At the PBEsol level, cubic Ag2O in Pn-3m (remark: doubtful) shows an elastic constant C11 of 86.45 GPa, an elastic constant C12 of 87.07 GPa and an elastic constant C44 of -4.22 GPa.